Simulation summary

We ran HSE06 on La3Ga3Al2SnO14 [P321, No. 150] and found that its calculated smallest valence-to-conduction band separation at the same k-point is 5.65 eV.

We ran HSE06 on La2Zr2O5S2 [I4/mmm, No. 139] and found that its calculated smallest valence-to-conduction band separation at the same k-point is 3.27 eV and its calculated E_g^SOC is 3.20 eV.

We ran r2SCAN on RbNbO3 [Cc, No. 9] and found that its calculated smallest valence-to-conduction band separation at the same k-point is 4.03 eV.

Experimentally, CaGe2O5 (phase not stated) has a density of 4.86 g/cm³. When orthorhombic CaGe2O5 is calculated with r²SCANh, the calculated smallest valence-to-conduction band separation at the same k-point is 4.79 eV, the crystal density is 5.12 g/cm³ and the decomposition energy (negative if stable) is -10 meV/atom.